Computed values

r²SCAN+rVV10 predicts that an antipolar Pbca Hf₀.₅Zr₀.₅O₂ (100) slab in vacuum (6 cation layers) (cations ordered in alternating Hf and Zr planes, 3 H₂O added to each face of the 27 Å² surface cell, Miller indices for a 10.0 × 5.2 × 5.1 Å cell) (remark: not checked against measurements) has an average metal–oxygen bond distance for surface O bonded to 4 cations of 2.17 Å, an average Bader charge of 4-fold coordinated surface O of -1.34 e, an average bond length d_avg between surface OH and its 1 coordinating cation of 2.02 Å, a mean Bader charge qB of surface OH ligands bound to 1 metal centre of -0.66 e, an average M–OH bond length for surface OH coordinated to 2 cations of 2.15 Å and a mean Bader charge qB of surface OH species shared by 2 metal centres of -0.68 e.